Calculated properties

| compound | system | method | remark | result |
|---|---|---|---|---|
| Al(CH₃CH(CH₃)O)(CH₃)₂ adsorbed on the aluminum-terminated (110) surface of γ-phase TiAl | - | rev-vdW-DF2 | this method missed its lab check | adsorption energy E_ads (negative = bound) -1.90 eV; energy of formation from Al(s), CH₄(g), H₂O(g) and H₂(g) 0.70 eV |
| SiF2 adsorbed on hydroxylated anatase TiO2(001), with 4.7 terminal OH per nm² | coverage 0.78 per nm², intact | rev-vdW-DF2//r²SCAN+rVV10 | not checked against measurements; the gap nearly closes, so it's sensitive to the cell and method; the real surface's reconstruction is left out; a bond of the surface opens | adsorption energy (negative if bound) -2.23 eV |
| SF₆ on an initially clean (100) surface of MgO | associative (non-dissociative) adsorption at 0.71 nm⁻² | ωB97M-V//r²SCAN+rVV10 | not checked against measurements | adsorption energy (negative if bound) -0.26 eV |
| CH3CH2CH3 adsorbed on Ni/Si-terminated NiSi(111) | - | optB88-vdW//rev-vdW-DF2 | the same calculation in rev-vdW-DF2 missed its lab check | adsorption energy E_ads (negative = bound) -0.42 eV; energy of formation from CH₄(g) and H₂(g) 0.92 eV |
| HfCl₄ on the Si(100)-(2×1):H surface, one H on every dimer atom | associative (non-dissociative) adsorption at 0.85 nm⁻² | r²SCAN+rVV10 | not checked against measurements | adsorption energy (negative if bound) -0.46 eV |
| CH₃CHCH₂ on the mixed cobalt/silicon-terminated CoSi (100) surface | - | RPBE//rev-vdW-DF2 | the same calculation in rev-vdW-DF2 missed its lab check | adsorption energy E_ads (negative = bound) -0.49 eV; energy of formation from CH₄(g) and H₂(g) 2.55 eV |
| MgCp2 adsorbed on bare bixbyite Y2O3(111) | coverage 0.52 per nm², intact | r²SCAN+rVV10 | not checked against measurements; partly dissociated, with a bond stretched by over 18% | adsorption energy (negative if bound) -2.27 eV |
| Si(nPr)Cl3 adsorbed on amorphous Si2N2O with 1.7 NH2, 3.4 OH and 3.4 NH per nm² | associative (non-dissociative) adsorption at 0.85 nm⁻² | ωB97M-V//r²SCAN+rVV10 | not checked against measurements; one small patch, and a learned potential made the glass; the surface is metastable, as it has a lower form | adsorption energy (negative if bound) -0.70 eV |
| Si₂H₆ on CO-covered, Si-terminated CoSi₂(111) (CO coverage 3.6 nm⁻²) | lateral cell area: 1.12 nm² | RPBE//rev-vdW-DF2 | the same calculation in rev-vdW-DF2 missed its lab check on clean surfaces | adsorption energy E_ads (negative = bound) 0.20 eV; change in adsorption energy relative to the clean surface (positive = weaker binding) 0.01 eV |
| hexafluorobutadiene adsorbed on bare Si0.5Ge0.5(100), with buckled dimers (p(2×2)) | associative (non-dissociative) adsorption at 0.82 nm⁻² | HSE06-D3//r²SCAN+rVV10 | the same calculation in r2SCAN+rVV10 missed its lab check; one random arrangement of the alloy | adsorption energy (negative if bound) -2.49 eV |
| MoF₆ on p(2×2)-O/Ru(0001), 0.25 ML O in hcp hollows | associative (non-dissociative) adsorption at 0.99 nm⁻² | RPA@PBEsol//r²SCAN+rVV10 | not checked against measurements; partly dissociated, with a bond stretched by over 18% | adsorption energy (negative if bound) -0.78 eV |
| Mo(110) with adsorbed MoO₂F₂ | - | r²SCAN+rVV10//rev-vdW-DF2 | the same calculation in rev-vdW-DF2 missed its lab check | adsorption energy E_ads (negative = bound) -4.54 eV; energy of formation from Mo(s), HF(g), H₂O(g) and H₂(g) -4.78 eV |
| SiCl₃CH₂CHCH₂/RhSi(011) (MnP-type, Si-terminated, axes b < a < c) | - | rev-vdW-DF2 | this method missed its lab check | adsorption energy E_ads (negative = bound) -1.09 eV; formation energy referenced to gas-phase CH₄, SiH₄, HCl and H₂ -0.66 eV |
| O₂ adsorbed on a (111) iridium surface already carrying 1.9 ethylcyclopentadienyl ligands per square nanometer | lateral cell area: 1.61 nm² | RPBE//rev-vdW-DF2 | the same calculation in rev-vdW-DF2 missed its lab check on clean surfaces | adsorption energy E_ads (negative = bound) -1.05 eV |
| Ta(NMe2)5 adsorbed on β-Si3N4(0001) with 6.0 F and 6.0 NH per nm² | coverage 0.67 per nm², intact | HSE06-D3//r²SCAN+rVV10 | not checked against measurements | adsorption energy (negative if bound) -0.79 eV |
| HN(CH₃)₂ on the Si-precovered (14.5 atoms nm⁻²), Si-terminated tetragonal MoSi₂(112) surface | lateral cell area: 1.24 nm² | r²SCAN+rVV10//rev-vdW-DF2 | the same calculation in rev-vdW-DF2 missed its lab check on clean surfaces; the surface itself rearranges; the layer rearranges into a higher form than its reference, and a lower one may exist; the layer is metastable | adsorption energy E_ads (negative = bound) -1.53 eV; change in adsorption energy relative to the clean surface (positive = weaker binding) 0.04 eV |
| InCl3 adsorbed on fluorinated α-Al2O3(0001), with 15.3 bridging F per nm² | coverage 0.73 per nm², intact | r²SCAN+rVV10 | not checked against measurements; counts from the monomer, though the vapour can be largely dimers | adsorption energy (negative if bound) -0.49 eV |
| EtOH adsorbed on dried amorphous SiO2, with strained, exposed Si and 1.4 free OH per nm² | coverage 0.69 per nm², intact | ωB97M-V//r²SCAN+rVV10 | the same calculation in r2SCAN+rVV10 missed its lab check; one small patch, and a learned potential made the glass; the surface is metastable, as it has a lower form | adsorption energy (negative if bound) -1.46 eV |
| AlMe3 adsorbed on bare zinc-blende ZnS(110) | coverage 0.82 per nm², intact | rev-vdW-DF2//r²SCAN+rVV10 | the same calculation in r2SCAN+rVV10 missed its lab check; counts from the monomer, though the vapour can be largely dimers | adsorption energy (negative if bound) -0.91 eV |
| SiH₄ on bare La₂O₃(0001) in its hexagonal polymorph | associative (non-dissociative) adsorption at 0.83 nm⁻² | ωB97M-V//r²SCAN+rVV10 | not checked against measurements | adsorption energy (negative if bound) -0.56 eV |
| AlI(ads) on Al-terminated CuAl₂(001), θ phase | - | rev-vdW-DF2 | this method missed its lab check | adsorption energy E_ads (negative = bound) -1.92 eV; ΔE_f (vs. Al(s), HI(g), H₂(g)) -1.43 eV |
| BF3 adsorbed on fluorinated wurtzite ZnO(10-10), with 11.9 F per nm² | coverage 0.75 per nm², intact | rev-vdW-DF2//r²SCAN+rVV10 | not checked against measurements; the surface is metastable, as it has a lower form | adsorption energy (negative if bound) -0.78 eV |
| CpH adsorbed on Pt(111) | - | optB88-vdW//rev-vdW-DF2 | the same calculation in rev-vdW-DF2 missed its lab check | adsorption energy E_ads (negative = bound) -2.25 eV; energy of formation from CH₄(g) and H₂(g) 3.72 eV |
| SiI₄* on mixed Ru/Si-terminated RuSi(110) (CsCl structure) | - | RPBE//rev-vdW-DF2 | the same calculation in rev-vdW-DF2 missed its lab check; a pose with a barely broken bond is lower; some starts fell apart, so it may be short-lived | adsorption energy E_ads (negative = bound) 0.11 eV; formation energy relative to HI(g), SiH₄(g) and H₂(g) -2.21 eV |